| formula | symmetry | case | theory | remark | result | experiment |
|---|---|---|---|---|---|---|
| monoclinic InAlN2 | Cm | - | r²SCAN-L | - | computed widest DOS gap near the Fermi level EF 1.496 eV; computed HOMO-LUMO energy gap ΔEHL 1.496 eV | Al0.5In0.5N (alloy, wurtzite, P63mc): optical gap 2.56 eV (film, sputtered on sapphire, degenerate n-type 10^20-10^21 cm-3, Burstein-Moss shifted) |
| triclinic K3ScH4F2 | P-1 | - | DFT-PBEsol | - | volume per atom 17.6 Å³/atom | - |
| tetragonal Ag2CuSbSe4 | I-42m | substitutional Mg on the Ag site (MgAg), on 1 of 8 sublattice sites | BEEF-vdW | - | near-Fermi-level density of states (DOS, window half-width ≈ 0.4 eV) 0.402 states/eV per atom | - |
| trigonal InGa5N5Sb | P3m1 | neutral vacancy on the N sublattice (VN) (site 1 of 5), 36-site supercell | DFT-PBEsol | - | near-Fermi-level density of states (DOS, window half-width ≈ 0.4 eV) 0.097 states/eV per atom | - |
| CrB-type scandium monosilicide | Cmcm | (1 0 0) facet, 7.9 Å thick | DFT (LDA) | doubtful: it includes the strain energy of another functional's geometry | surface energy σ 2.16 J/m² | - |
| cubic Co4B6O13 | I-43m | substitutional Bi on the Co site (BiCo), on 1 of 8 sublattice sites | DFT-HSE06 | not the ground state; doubtful: it includes the strain energy of another functional's geometry | substitutional energy 4.17 eV | - |
| scheelite-type SrZnF4 | - | (0 0 1) facet, 11.6 Å thick | MACE-MPA-0 (machine-learned potential) | - | surface energy σ 0.43 J/m² | - |
| orthorhombic La2CuPd5Ni4 | Cmmm | - | MACE-MPA-0 (machine-learned potential) | - | GH 48.92 GPa; E_VRH 128.9 GPa; highest zone-center phonon frequency of the computed cell 273.6 cm^-1; Hill-averaged Poisson ratio 0.318; longitudinal sound speed in the polycrystalline material 4.496 km s⁻¹; polycrystalline shear wave velocity 2.325 km s⁻¹ | - |